HSE06 ΔSCF on r²SCAN+rVV10 geometries gives a surface N atom (bonded to 2 H and Si, and to In of the adsorbate; 0.9 Å below the adsorbate-free surface's top heavy atom) beside intact adsorbed InMe3 on amorphous Si3N4 with NH2 and NH surface densities of 4.3 and 4.3 nm⁻², respectively (coverage 0.86 per nm²) (remark: its lab check passed, but had no case like this; one small patch, and a learned potential made the glass; the surface is metastable, as it has a lower form; at best metastable, as a reacted form is lower) a N 1s core-level binding energy (CLBE, from the surface's pre-adsorption vacuum level, aligned to one measured peak) of 402.87 eV and a N 1s chemical shift referenced to the substrate's own N 1s line of 1.80 eV.
HSE06 ΔSCF on r²SCAN+rVV10 geometries predicts that an N atom (in C16H41N4Nb; bonded to C and Nb) of reacted Nb(NtBu)(NEt2)3 (turned into C16H41N4Nb (with H2 from the slab, on O)) on (101) face of alpha-cristobalite SiO2 carrying 4.9 hydroxyls per square nanometre as single silanols (coverage 0.61 per nm²) (remark: its lab check passed, but had no case like this; other products may be lower) has a N 1s core-level binding energy (CLBE, from the surface's pre-adsorption vacuum level, aligned to one measured peak) of 403.20 eV.
r²SCAN ΔSCF on r²SCAN+rVV10 geometries predicts that an N atom (bonded to 2 C and Zr, and to Hf of the surface) of intact adsorbed ZrCp(NMe2)3 on am-HfO2 with a surface OH concentration of 6.7 per nm² (coverage 0.84 per nm²) (remark: its lab check passed, but had no case like this; one small patch, and a learned potential made the glass; a bond of the surface opens) has a N 1s core-level binding energy (CLBE, from the surface's pre-adsorption vacuum level, aligned to one measured peak) of 402.56 eV.